| crystal | system | method | remark | lowest segregation energy, referenced to a substitutional site in bulk Mo (negative values favour segregation) [eV] |
|---|---|---|---|---|
| S at the Σ13 (510)[001] symmetric tilt grain boundary in bcc Mo | one solute atom per 0.76 nm² | GGA-PBEsol | the same calculation in r2SCAN missed its lab check | -2.71 |